With r2SCAN with semicore states, we obtain for an O atom (bonded to 2 In and 1 Zn at 1.93 to 2.08 Å) in amorphous multicomponent oxide with In, Ga and Zn cations in a mole ratio of 4:1:1 (melt-quench model no. 1, without defects) (remark: such values missed their lab check; a learned potential made the glass) a ¹⁷O quadrupolar coupling constant C_Q of 5.04 MHz. With rev-vdW-DF2, we obtain for Al(CH3)I* on γ-TiAl(110) with Al termination a sum of net atomic Bader charges over the adsorbate of -0.58 e, an adsorption-induced work function shift Δφ for a surface area of 1.37 nm² per adsorbate of 0.24 eV and a wavenumber of the stiffest harmonic adsorbate mode of 3011 cm^-1. With HSE06-D3(BJ)//r2SCAN+rVV10, we obtain for the reaction O-H* + HfCl4 → O-HfCl3* + HCl at a full inhibitor layer of butylamine (bound by BuNH2 + OH* → C4H10N* + H2O; 4.2 per nm²) on a-HfO2 with a surface OH coverage of 6.7 per nm² (1.19 nm² periodic slab model) (remark: not checked against measurements; one patch of a glass that a learned potential made) an energy of the separated products relative to the separated reactants of -0.71 eV. With r2SCAN+rVV10 on rev-vdW-DF2 geometries, we obtain for an ordered monolayer of the phosphonic acid C11H25O3P (R-PO(OH)2 → RPO3H* + ½ H2, R = undecyl) on bare Cu(100) substrate (5.26 molecules per square nanometre, with 2 in the computational cell) (remark: this kind of calculation missed its lab check; such changes were mostly too negative; a proton has passed between the heads, so the equation gives their average form) a coating-induced work function change of -0.85 eV. Calculations on a P dopant on an O site (P(O)) in ordered Hf0.5Zr0.5O2 (P-1, no. 2) (ordered alloy, Wyckoff 2i, site environment 1 Hf + 2 Zr + 1 O, d_avg = 2.20 Å) with r2SCAN with HSE06 band edges (remark: an unsure finite-size correction; the host's gap may be too narrow; this method missed its lab check) yield a charge-state transition level (5+/3+) referenced to the VBM of 2.45 eV and a charge-state transition level (5+/3+) under the CBM of 2.93 eV. Calculations on polar orthorhombic (Pca21) HfO2 with N on 3.12% of the anion sites and compensating vacancies on 1.56% of the O sites ((111) film at 0% biaxial strain, Hf32O61N2 cell, single domain, axis 1 the long one and 3 along the polarization as counted from fluorite) with DFT (LDA) (remark: not checked against measurements) yield a C44 of 91 GPa, a C55 of 96 GPa and a C66 of 132 GPa. Calculations on the gas-phase ion-pair formation e⁻ + AlMe2(NHMe) → AlMe2⁻ + NHMe⁺ (rearranged) + e⁻ with B2GP-PLYP-D3(BJ)//ωB97X-D3(BJ) (remark: not checked against measurements) yield a thermodynamic threshold (T = 0 K) of 9.48 eV. Calculations on SiH3Br adsorbed on Si-terminated TiSi(210) (axes b < c < a) with r2SCAN+rVV10//rev-vdW-DF2 (remark: the same calculation in rev-vdW-DF2 missed its lab check on binding energies) yield a harmonic ΔG_ads at 200 °C, 10 Pa of -0.38 eV, a harmonic ΔG_ads at 300 °C, 10 Pa of -0.12 eV and a harmonic ΔG_ads at 400 °C, 10 Pa of 0.14 eV.